Calculated properties

r²SCAN run on S₅SbSc₇ (Cmcm) finished: bulk modulus = 98 GPa
r²SCAN, by a search for non-collinear orders run on Mn₃SiTa₂ (P6₃/mmc) finished: net moment with spins free to turn = 0.00 μB per formula unit